Calculated properties

crystal	theory	remark	result
1L-α-In$_{2}$Se$_{3}$ (octahedral In down)/Sn(101)	r2SCAN+rVV10	-	unrelaxed work of separation 0.474 J/m²; spacing 2.767 Å; work function of the contact 4.304 eV; change of vacuum level on adding the sheet -0.459 eV
hexagonal ZnO(10$\bar{1}$0)/orthorhombic KCuO$_{2}$(110)	r2SCAN+rVV10	-	work of separation 0.91 J/m²; shortest distance across 2.12 Å; interface dipole 3.28 eV
hexagonal Sr(10$\bar{1}$1)/β-SiB$_{3}$(010)	r2SCAN+rVV10	this method failed a lab check: work of separation	work of separation 2.37 J/m²
CoAl(110)–Mo$_{2}$C(110) interface	r2SCAN+rVV10	-	work of separation 3.78 J/m²; work of adhesion (at most twice the metal's surface energy) 3.78 J/m²; contact angle 65 degrees; spacing 1.84 Å